zinc pyroarsenate (C2/m), (001) slab; r2SCAN+rVV10; γ_surf 0.78 J/m2
BiPd₂Pt (Pmma), (101) slab; DFT (r2SCAN); γ_surf 1.02 J/m2
Ti2MoB2 (P4/mbm), (211) surface; DFT (r2SCAN); γ_surf 2.99 J/m2
AuO₄Ra₂Sc (P4/mmm), (110) slab; DFT (r2SCAN); γ_surf 0.85 J/m2
Cs2Pb2Te3 (I213), (100) surface; r2SCAN+rVV10 (remark: perhaps lowered by a distortion); γ_surf 0.24 J/m2
Ni₅O₈ (R3̄m), (011̄2) slab; r2SCAN+U+rVV10 (remark: may be polar); γ_surf 1.43 J/m2
Al₃Ru (P4₂/mnm), (111) slab; r2SCAN+rVV10; γ_surf 1.87 J/m2
Tl9SmTe6 (I4/m), (123) surface; r2SCAN+rVV10; γ_surf 0.38 J/m2
CdZn4Te4S (Imm2), (010) surface; r2SCAN+rVV10; γ_surf 0.41 J/m2
Co2GeO4 (Fd-3m), (100) surface; DFT (r2SCAN); γ_surf 1.14 J/m2
dizirconium silicide (P6̄2m), (213̄1) slab; DFT (r2SCAN); γ_surf 2.04 J/m2
La11BiGa20O48 (F222), (100) surface; DFT (r2SCAN); γ_surf 1.22 J/m2
GaNb₅Sb₂ (I4/mcm), (100) slab; DFT (r2SCAN); γ_surf 1.76 J/m2
BaCu2Al3 (Cmcm), (310) surface; r2SCAN+rVV10; γ_surf 1.17 J/m2
BeGeN₂ (C222), (310) slab; DFT (r2SCAN); γ_surf 2.53 J/m2
Y3InSe6 (Cmc21), (110) surface; r2SCAN+rVV10; γ_surf 0.61 J/m2
low-temperature tetragonal La₂NiO₄, (100) slab; r2SCAN+U; γ_surf 1.10 J/m2
TlGa15Ge8S8 (C2), (100) surface; DFT (r2SCAN); γ_surf 0.69 J/m2
Ta₅W₄ (I4/mmm), (310) slab; DFT (r2SCAN); γ_surf 3.39 J/m2
Ta5W3 (P4/mmm), (112) surface; DFT (r2SCAN); γ_surf 3.15 J/m2
Ba₃MgO₈Si₂ (P3̄), (112̄1) slab; DFT (r2SCAN); γ_surf 1.13 J/m2
Co₃Mg₂Si (P6₃/mmc), (202̄3) slab; DFT (r2SCAN); γ_surf 1.86 J/m2
ordered Hg₀.₂Cd₀.₈Se (P3m1), (011̄1) slab; r2SCAN+rVV10 (remark: perhaps lowered by a distortion); γ_surf 0.47 J/m2
B₂Fe₃Ni₃ (P2₁), (100) slab; DFT (r2SCAN); γ_surf 2.50 J/m2
herzenbergite (tin monosulfide), (100) slab; r2SCAN+rVV10; γ_surf 0.27 J/m2
CeIn₆PbPt₂ (I4/mmm), (001) slab; RPBE; γ_surf 0.60 J/m2
PbCdTe2 (R-3m), (10-11) surface; r2SCAN+rVV10; γ_surf 0.46 J/m2
FeNiSb₄ (P2₁/c), (001) slab; DFT (r2SCAN); γ_surf 0.63 J/m2
Al₂AuTh (Cmcm), (150) slab; DFT (r2SCAN); γ_surf 1.43 J/m2
La₈O₄₈PSb₇Ti₈ (P312), (0001) slab; DFT (r2SCAN); γ_surf 1.27 J/m2
Mg2Rh3Sn (Cmmm), (010) surface; DFT (r2SCAN); γ_surf 1.75 J/m2
AlKSb₄ (Pnma), (001) slab; r2SCAN+rVV10; γ_surf 0.56 J/m2